| crystal | case | theory | remark | result |
|---|---|---|---|---|
| a-InGaZnO4 cooled at a rate of 270 × 10¹² K/s | O atom (bonded to 3 In and 1 Zn; 2.98 Å from the defect) at interstitial H (charge +1; as a hydroxyl; nearest metals Zn at 2.6 Å, Zn at 2.6 Å, Zn at 2.7 Å, In at 2.9 Å and Ga at 3.1 Å) | HSE06 on r²SCAN geometries | such values missed their lab check; a learned potential made the glass | quadrupole coupling C_Q of ¹⁷O -3.03 MHz |
| organosilicate glass (SiCOH) with 25% of its bridges as Si-CH2-Si (Si32C16O48H32 model) | reaction Si-O + HF → Si-F + H-O of one molecule with one Si-O bond, a single 1.62 Å bond, picked for its low TS energy, between the attacked Si (bound to 3 O, 1 C) and the leaving O (bound to 2 Si, bond angle 127°) | rev-vdW-DF2 on r²SCAN+rVV10 geometries | barely checked against measurements; the glass is a bond-switching model; probably about 0.2 eV too low, to judge by coupled cluster on molecules; the attacked bond doesn't fully break | transition-state energy (relative to the free gas and the empty glass) 0.46 eV; activation barrier (from the molecule's lowest state beside the bond) 1.00 eV |
| amorphous SiO2 surface with 1.4 free OH/nm² | etch step (*O)3SiF + HF(g) → (*O)2SiF2 + *OH (HF breaking the Si-O back bond), reacting Si: initial d(Si-F) = 1.58 Å, d(Si-O) = 1.62, 1.64, 1.66 Å, 1.66 Å bond broken, 1.45 nm² supercell | r²SCAN+rVV10 | this method missed its lab check on barriers; one patch of a glass that a learned potential made; one site of one small amorphous model; the surface is metastable, as it has a lower form | activation barrier (from the adsorbed state) 0.76 eV; transition-state energy (relative to the separated reactants) 0.28 eV; reverse barrier 2.24 eV |
| gaseous WF5(NHMe) | name: pentafluoro(methylamido)tungsten | binary-encounter-Bethe (BEB) theory on Hartree-Fock orbitals with an ωB97M-V threshold | not checked against measurements; Hartree-Fock's electronic state may differ from DFT's | electron-impact ionization rate coefficient (Maxwellian electrons, kT = 2 eV) 6.8e-17 m³/s; electron-impact ionization rate coefficient (Maxwellian electrons, kT = 3 eV) 7.2e-16 m³/s; electron-impact ionization rate coefficient (Maxwellian electrons, kT = 5 eV) 6.6e-15 m³/s; electron-impact ionization rate coefficient (Maxwellian electrons, kT = 10 eV) 5e-14 m³/s |
| chlorine substituting for oxygen in amorphous indium zinc oxide with In:Zn = 1:5 | O site, first-shell Zn at 1.96, 1.99, 2.01 and 2.09 Å in the undefected cell | HISS | a learned potential made the glass; not checked against measurements; one site in one model; the ion has left its site, so it's more like an interstitial near a neutral vacancy; includes a lasting rearrangement of the glass | transition level below conduction band (+1/-1) -0.82 eV |
| bare Pt(111) | reaction Hf(NMe2)4 → C8H23HfN4* + H* (by C-H scission; Hf(NMe2)4 = tetrakis(dimethylamido)hafnium) at a full inhibitor layer of butanethiol (bound by BuSH → C4H9S* + ½ H2; 5.4 per nm²), less one molecule per cell,, 1.67 nm² cell | r²SCAN+rVV10 | an unconfirmed saddle | reacting C-H distance at the transition state 1.93 Å; reacting H-Pt distance at the transition state 1.61 Å; reacting C-Pt distance at the transition state 3.86 Å |
| cleavage of the acetylacetonate ligand from adsorbed Al(C2H5)2(acac) on Al/Ir-terminated IrAl(110) (both fragments remaining adsorbed) | acac: acetylacetonate | optB88-vdW//rev-vdW-DF2 | the same calculation in rev-vdW-DF2 missed its lab check; a bond is so stretched that an adsorbate may be little more than its pieces; the barrier may be far too high, as the path may not begin at the reactant's lowest pose | activation barrier from the adsorbed reactant 0.80 eV |
| gas-phase reaction ZrEt(OMe)3 → ZrEt(OMe)2 + OMe | - | CCSD(T)//PBE0-D3(BJ) | not checked against measurements | bond dissociation enthalpy at 298 K 498.3 kJ/mol |